Simulation summary

triclinic C7H15B10CoS2 (No. 2) was studied in r²SCAN+rVV10, where its mean Bader charge on cobalt atoms equals 0.82 e, its mean Bader charge on boron atoms equals 0.82 e, its mean Bader charge on carbon atoms equals -0.47 e, its mean Bader charge on hydrogen atoms equals -0.36 e and its mean Bader charge on sulfur atoms equals -0.18 e.
Within r2SCAN, tetragonal Hf2MnCoIr2Al2 (No. 115) is found to have a mean Bader charge on hafnium atoms of 1.59 e, a mean Bader charge on manganese atoms of 0.07 e, a mean Bader charge on cobalt atoms of -0.55 e, a mean Bader charge on iridium atoms of -2.98 e and a mean Bader charge on aluminum atoms of 1.63 e.
KYGeSe4 (P21) was studied in r²SCAN+rVV10, where its mean Bader charge on potassium atoms equals 0.84 e, its mean Bader charge on yttrium atoms equals 1.98 e, its mean Bader charge on germanium atoms equals 1.01 e and its mean Bader charge on selenium atoms equals -0.96 e.
Within r²SCAN+rVV10, monoclinic Na2OsBr6 (No. 14) is found to have a mean Bader charge on sodium atoms of 0.88 e, a mean Bader charge on osmium atoms of 1.13 e and a mean Bader charge on bromine atoms of -0.48 e.
CaRh2Al2 (P4/mbm) was studied in r2SCAN, where its mean Bader charge on calcium atoms equals 1.26 e, its mean Bader charge on rhodium atoms equals -2.23 e and its mean Bader charge on aluminum atoms equals 1.60 e.
Within r2SCAN, Ca2Mg5Ag5 (Pmmm) is found to have a mean Bader charge on calcium atoms of 1.40 e, a mean Bader charge on magnesium atoms of 1.26 e and a mean Bader charge on silver atoms of -1.81 e.
Within r²SCAN+rVV10, monoclinic AgInHfTe3 (No. 11) is found to have a mean Bader charge on silver atoms of 0.02 e, a mean Bader charge on indium atoms of 0.58 e, a mean Bader charge on hafnium atoms of 1.81 e and a mean Bader charge on tellurium atoms of -0.81 e.
Within r2SCAN, monoclinic Ca5MnP4 (No. 8) is found to have a mean Bader charge on calcium atoms of 1.41 e, a mean Bader charge on manganese atoms of 0.80 e and a mean Bader charge on phosphorus atoms of -1.96 e.
LaIrIn5 (P4/mmm) was studied in r2SCAN, where its mean Bader charge on lanthanum atoms equals 1.25 e, its mean Bader charge on iridium atoms equals -1.37 e and its mean Bader charge on indium atoms equals 0.02 e.
tetragonal UIr2Ge2 (No. 129) was studied in r2SCAN, where its mean Bader charge on uranium atoms equals 1.72 e, its mean Bader charge on iridium atoms equals -1.16 e and its mean Bader charge on germanium atoms equals 0.30 e.
Pd4ZnAl (Pnma) was studied in r2SCAN, where its mean Bader charge on palladium atoms equals -0.61 e, its mean Bader charge on zinc atoms equals 0.47 e and its mean Bader charge on aluminum atoms equals 1.98 e.
Within r2SCAN, hexagonal DyMnGa (No. 189) is found to have a mean Bader charge on dysprosium atoms of 1.43 e, a mean Bader charge on manganese atoms of 0.04 e and a mean Bader charge on gallium atoms of -1.47 e.
BaCuSi2O6 (I41/acd) was studied in r²SCAN+U, where its mean Bader charge on barium atoms equals 1.70 e, its mean Bader charge on copper atoms equals 1.19 e, its mean Bader charge on silicon atoms equals 3.32 e and its mean Bader charge on oxygen atoms equals -1.59 e.
Within r2SCAN, hexagonal TaNbInC (No. 187) is found to have a mean Bader charge on tantalum atoms of 1.29 e, a mean Bader charge on niobium atoms of 1.19 e, a mean Bader charge on indium atoms of -0.52 e and a mean Bader charge on carbon atoms of -1.96 e.
cubic UPuRuPd (No. 216) was studied in r2SCAN, where its mean Bader charge on uranium atoms equals 0.78 e, its mean Bader charge on plutonium atoms equals 0.62 e, its mean Bader charge on ruthenium atoms equals -0.69 e and its mean Bader charge on palladium atoms equals -0.71 e.
V5Zn2 (I4/mmm) was studied in r2SCAN, where its mean Bader charge on vanadium atoms equals 0.15 e and its mean Bader charge on zinc atoms equals -0.38 e.
monoclinic Cs2BaThSe4 (No. 10) was studied in r²SCAN+rVV10, where its mean Bader charge on cesium atoms equals 0.78 e, its mean Bader charge on barium atoms equals 1.43 e, its mean Bader charge on thorium atoms equals 2.25 e and its mean Bader charge on selenium atoms equals -1.31 e.
Within r²SCAN+U, monoclinic ZnV2O4 (No. 8) is found to have a mean Bader charge on zinc atoms of 1.34 e, a mean Bader charge on vanadium atoms of 1.94 e and a mean Bader charge on oxygen atoms of -1.30 e.
orthorhombic terbium(III) telluride (No. 70) was studied in r²SCAN+rVV10, where its mean Bader charge on terbium atoms equals 1.76 e and its mean Bader charge on tellurium atoms equals -1.17 e.
ZnIBr (Ima2) was studied in r²SCAN+rVV10, where its mean Bader charge on zinc atoms equals 0.92 e, its mean Bader charge on iodine atoms equals -0.39 e and its mean Bader charge on bromine atoms equals -0.53 e.
rhombohedral Sn4Sb2P (No. 166) was studied in r²SCAN+rVV10, where its mean Bader charge on tin atoms equals 0.45 e, its mean Bader charge on antimony atoms equals -0.43 e and its mean Bader charge on phosphorus atoms equals -0.95 e.
Within r2SCAN, orthorhombic K2SrTiO4 (No. 31) is found to have a mean Bader charge on potassium atoms of 0.83 e, a mean Bader charge on strontium atoms of 1.59 e, a mean Bader charge on titanium atoms of 2.18 e and a mean Bader charge on oxygen atoms of -1.36 e.
orthorhombic BaPd2Zn5 (No. 71) was studied in r2SCAN, where its mean Bader charge on barium atoms equals 1.24 e, its mean Bader charge on palladium atoms equals -0.88 e and its mean Bader charge on zinc atoms equals 0.11 e.
Within r2SCAN, monoclinic Y6SbAs2P3 (No. 12) is found to have a mean Bader charge on yttrium atoms of 1.83 e, a mean Bader charge on antimony atoms of -1.65 e, a mean Bader charge on arsenic atoms of -1.82 e and a mean Bader charge on phosphorus atoms of -1.89 e.
NbWFe4 (P-3m1) was studied in r2SCAN, where its mean Bader charge on niobium atoms equals 0.90 e, its mean Bader charge on tungsten atoms equals 0.14 e and its mean Bader charge on iron atoms equals -0.26 e.
monoclinic RbK5O3 (No. 12) was studied in r²SCAN+rVV10, where its mean Bader charge on rubidium atoms equals 0.74 e, its mean Bader charge on potassium atoms equals 0.76 e and its mean Bader charge on oxygen atoms equals -1.51 e.
Within r2SCAN, tetragonal Y2Ni3IrSi4 (No. 115) is found to have a mean Bader charge on yttrium atoms of 1.74 e, a mean Bader charge on nickel atoms of -0.81 e, a mean Bader charge on iridium atoms of -1.95 e and a mean Bader charge on silicon atoms of 0.22 e.
Within r2SCAN, orthorhombic Ag3Ga (No. 59) is found to have a mean Bader charge on silver atoms of -0.09 e and a mean Bader charge on gallium atoms of 0.26 e.
Within r2SCAN, tetragonal ordered BaMg0.25Zn0.75 (No. 123) is found to have a mean Bader charge on barium atoms of 1.00 e, a mean Bader charge on magnesium atoms of -0.68 e and a mean Bader charge on zinc atoms of -1.10 e.
Within r2SCAN, orthorhombic SrCaCuS3 (No. 63) is found to have a mean Bader charge on strontium atoms of 1.56 e, a mean Bader charge on calcium atoms of 1.50 e, a mean Bader charge on copper atoms of 0.55 e and a mean Bader charge on sulfur atoms of -1.20 e.
Within r2SCAN, cubic Ba4BiSn3O12 (No. 229) is found to have a mean Bader charge on barium atoms of 1.59 e, a mean Bader charge on bismuth atoms of 2.32 e, a mean Bader charge on tin atoms of 2.53 e and a mean Bader charge on oxygen atoms of -1.36 e.
Within r2SCAN, tetragonal RbLaMo2O8 (No. 126) is found to have a mean Bader charge on rubidium atoms of 0.89 e, a mean Bader charge on lanthanum atoms of 2.31 e, a mean Bader charge on molybdenum atoms of 2.72 e and a mean Bader charge on oxygen atoms of -1.08 e.